According to r²SCAN on r²SCAN+rVV10 geometries, a surface Ni atom (bonded to 4 Si, and to C and In of the adsorbate; 0.4 Å above the adsorbate-free surface's top heavy atom) beside intact adsorbed InMe3 on clean NiSi(010) surface (indexed in Pnma with b as the shortest axis) (coverage = 0.89/nm2) (remark: the thin slab distorts; the surface is metastable, as it has a lower form; partly dissociated, with a bond stretched by over 18%; at best metastable, as a reacted form is lower) has a Bader charge of Ni (ground state) of -0.29 e and a Bader charge of Ni (with the core hole, counting its charge) of 0.02 e. At the r²SCAN on r²SCAN+rVV10 geometries level, a surface Ni atom (bonded to 6 Al and 4 Ni, and to W of the adsorbate; 0.2 Å below the adsorbate-free surface's top heavy atom) beside reacted WCl6 (split into Cl4W (on Al and Ni) and 2 × Cl (on Al and Ni)) on clean NiAl(110) surface (coverage = 1.08/nm2) (remark: other products may be lower) shows a Bader charge of Ni (ground state) of -1.97 e and a Bader charge of Ni (with the core hole, counting its charge) of -1.25 e.